| compound | symmetry | theory | ΔE_f [eV per atom] |
|---|---|---|---|
| tetragonal CuHfRh2 | P4/mmm, tetragonal | r2SCAN | -0.69 |
| Rb3CeSm3S8 | R-3m | r2SCAN+rVV10 | -2.12 |